Computed values

SrAl2SnO6 (space group R-3, #148) was studied in MACE-MPA-0+D3(BJ) (machine-learned potential), where its E_f equals -2.83 eV atom⁻¹. Within r2SCAN+D4, AgAl2O3I (space group Cm) (remark: doubtful: it includes the strain energy of another functional's geometry) is found to have an E_f of -2.12 eV atom⁻¹. Within HSE06+D3(BJ), Y2OS2 (space group Cmc21) is found to have an E_f of -3.01 eV atom⁻¹. Within rVV10, ZrTiO4Br4 (space group C2) is found to have an E_f of -1.66 eV atom⁻¹. Within rVV10, ZrTe2Se (space group P21/m, #11) is found to have an E_f of -0.78 eV atom⁻¹. Within DFT (PBEsol), Cd6Te5Se (space group Cm, #8) is found to have an E_f of -0.40 eV atom⁻¹. ordered Mg0.5Cd0.5O (space group Pmmn, #59) was studied in DFT-LDA (remark: doubtful: it includes the strain energy of another functional's geometry), where its E_f equals -2.09 eV atom⁻¹. Within r2SCAN meta-GGA, NaCaClBr2 (space group Cmcm, #63) is found to have an E_f of -2.29 eV atom⁻¹. La6As2SbBi3 (space group C2/m) was studied in HSE06 hybrid DFT, where its E_f equals -1.49 eV atom⁻¹. Within r2SCAN+SOC, PbGe (space group Imm2, #44) (remark: doubtful: it includes the strain energy of another functional's geometry) is found to have an E_f of 0.19 eV atom⁻¹. BaSrLaTaO6 (space group R3, #146) was studied in r2SCAN meta-GGA, where its E_f equals -3.36 eV atom⁻¹. CaCdBr2 (space group R-3m, #166) was studied in r2SCAN+rVV10+SOC, where its E_f equals -1.63 eV atom⁻¹. LaY3Se8 (space group Cm) was studied in HSE06 hybrid DFT, where its E_f equals -1.81 eV atom⁻¹. Within r2SCAN meta-GGA, AgCuSn (space group Pmc21) is found to have an E_f of 0.19 eV atom⁻¹. Within DFT (PBEsol), Lu2ScBiO6 (space group R3, #146) is found to have an E_f of -2.97 eV atom⁻¹. Within MACE-MPA-0 (machine-learned potential), CaZr2TeO8 (space group Cmmm, #65) is found to have an E_f of -2.69 eV atom⁻¹. ordered Ta0.5Nb0.5Ni (space group P4/mmm, #123) was studied in DFT (PBEsol), where its E_f equals -0.18 eV atom⁻¹. Within PET-OMAD-S (machine-learned potential), ZrZnSi (space group P-6m2, #187) is found to have an E_f of -0.58 eV atom⁻¹. Within r2SCAN meta-GGA, Rb2CdCl4 (space group I4/mmm, #139) is found to have an E_f of -1.90 eV atom⁻¹. Within HSE06 hybrid DFT, PdNiSi2 (space group Pmn21) (remark: doubtful: it includes the strain energy of another functional's geometry) is found to have an E_f of -0.54 eV atom⁻¹. Within BLYP, TaRuSi (space group Cmcm, #63) (remark: doubtful: it includes the strain energy of another functional's geometry) is found to have an E_f of -0.31 eV atom⁻¹. Within HSE06 hybrid DFT, Al2MoVN4 (space group P3m1, #156) is found to have an E_f of -0.80 eV atom⁻¹. Within DFT-LDA, LaScGa4 (space group P6/mmm, #191) is found to have an E_f of -0.67 eV atom⁻¹. Within DFT-LDA, Au7Ge (space group Fm-3m, #225) is found to have an E_f of 0.04 eV atom⁻¹.